Simulation summary

Compound  Space group  Case  Method  N vacancy formation energy with RPA correction [eV]
ZrLi2N2  No. 164  neutral point defect V_N  r2SCAN with the RPA's correction  4.34